Computed values

According to r2SCAN meta-GGA, ScMg2Pd2Zn2 (C2/m) has a modulus of the magnesium nuclear quadrupole coupling e²Qq/h of 0.307 MHz, a highest nuclear quadrupole resonance frequency of magnesium of 0.088 MHz, an EFG tensor eigenvalue Vzz for Pd of -4.81 ×10²¹ V/m², an electric field gradient asymmetry η at the palladium nucleus of 0.02, a modulus of the palladium nuclear quadrupole coupling e²Qq/h of 76.8 MHz and a highest nuclear quadrupole resonance frequency of palladium of 23.0 MHz. At the r2SCAN meta-GGA level, La₂Zn₂In (Cmmm) shows an average La Bader charge of 1.25 e, an average Zn Bader charge of -0.73 e and an average In Bader charge of -1.05 e.